crystal & case & theory & remark & result \\
\hline
unsupported 12-cation-layer slab model of the (10-10) surface of α-Al$_{2}$O$_{3}$ (corundum, R-3c) & Miller indices referred to a 4.8 × 4.8 × 13.0 Å cell, 2 NH$_{3}$ adsorbed per 62 Å² surface cell on each side & r2SCAN+rVV10 & not checked against measurements & avg. M–NH$_{2}$ bond length (surface NH$_{2}$, bound to 2 cations) 1.97 Å; mean Bader charge of surface μ_2-NH$_{2}$ -0.79 e; mean d(M–O_2c) at the surface 1.76 Å; average net atomic charge (Bader) of surface oxygen with 2 cation neighbors -1.65 e; mean d(M–O_3c) at the surface 1.86 Å; average net atomic charge (Bader) of surface oxygen with 3 cation neighbors -1.64 e \\
a free-standing (001) film of 6 cation layers cut from polar orthorhombic (Pca21) HfO2 & polar axis c, with 1 × (NH2⁻ added on the positive face and H⁺ added on the negative face) per 26 Å² cell & r2SCAN+rVV10 & not checked against measurements & ⟨d(M–NH$_{2}$)⟩ for μ_2-NH$_{2}$ on the P+ face 2.34 Å; mean Bader charge on NH$_{2}$ bonded to 2 cations at the positive polar face -0.65 e; mean bond distance from O to its 2 nearest-neighbor cations at the surface the polarization points toward 1.98 Å; avg. Bader charge of O (CN = 2, +P surface) -1.29 e; mean bond distance from O to its 4 nearest-neighbor cations at the surface the polarization points toward 2.18 Å; avg. Bader charge of O (CN = 4, +P surface) -1.35 e \\